## Cd2HgS3 (space group Cc, no. 9), antisite S on the Hg sublattice (SHg)
r²SCAN+rVV10 with HSE06 band edges results
remark: further charges may be stable
(2+/+) level relative to the valence band maximum: 0.17 eV
(2+/+) level's depth below the conduction band minimum: 1.35 eV
(+/0) level relative to the valence band maximum: 0.77 eV
(+/0) level's depth below the conduction band minimum: 0.75 eV

## C2H5NaO6P2Zn (space group P21/c, no. 14), O-site N (NO), site 4e at 0.38 0.54 0.08
HSE results
(+/0) level relative to the valence band maximum: 0.63 eV
(+/0) level's depth below the conduction band minimum: 5.95 eV
(0/−) level relative to the valence band maximum: 3.20 eV
(0/−) level's depth below the conduction band minimum: 3.38 eV

## bismuth telluride (Bi2Te3) (space group C2/m, no. 12), Te-site F (FTe), site 4i at 0.43 0 0.14
DD-RSH-CAM results
(+/0) level relative to the valence band maximum: 0.41 eV
(+/0) level's depth below the conduction band minimum: 0.00 eV

## trigonal selenium, Br at a substitutional site (BrSe)
HSE results
(+/0) level relative to the valence band maximum: 0.67 eV
(+/0) level's depth below the conduction band minimum: 0.90 eV
(0/−) level relative to the valence band maximum: 0.91 eV
(0/−) level's depth below the conduction band minimum: 0.66 eV